Task: estimate the r2SCAN+rVV10 result for one H2O molecule in a-As<sub>2</sub>Se<sub>3</sub> (at rest in the lowest-energy site of one cell, centered 3.02 Å from the nearest atom of the pristine glass, shortest contact H–Se 2.50 Å) (remark: a learned potential made the glass).
Answer: harmonic wavenumber of the guest with the glass held still (highest mode) 3730 cm-1, harmonic wavenumber of the guest with the glass held still (2nd highest mode) 3560 cm-1, harmonic wavenumber of the guest with the glass held still (3rd highest mode) 1590 cm-1, harmonic wavenumber of the guest with the glass held still (4th highest mode) 460 cm-1, harmonic wavenumber of the guest with the glass held still (5th highest mode) 370 cm-1 and harmonic wavenumber of the guest with the glass held still (6th highest mode) 290 cm-1